Simulation summary

Compound  Symmetry  Case  Functional  Result
Si6Ta2Ti  C222, No. 21  -1% uniaxial strain parallel to [010]  PET-MAD-S 1.6 (machine-learned potential)  energy relative to the unstrained cell 1.359 meV/atom; uniaxial stress, positive in tension -3.072 GPa
ordered Sc0.8Al0.2N  I4/mmm, No. 139  +2% strain along [100], no Poisson relaxation  DFT (PBE)  energy relative to the unstrained cell 5.213 meV/atom; uniaxial stress, positive in tension 7.834 GPa
Rh5B4  P63/mmc  -1.5% uniaxial strain along [11-20], other dimensions held  DFT (PBEsol)  energy relative to the unstrained cell 3.250 meV/atom; uniaxial stress, positive in tension -6.145 GPa
LaAlTa2S8  Cm  -3% biaxial strain in the (001) plane, other dimensions held  PET-OMat-S (machine-learned potential)  energy relative to the unstrained cell 19.38 meV/atom; mean in-plane stress, positive in tension -4.497 GPa